First-principles data

ωB97X-D3(BJ) predicts that gaseous ZrCp2Cl2 (name: dichlorobis(cyclopentadienyl)zirconium) has an angle between the Zr–Cp centroid vectors of 129 degrees.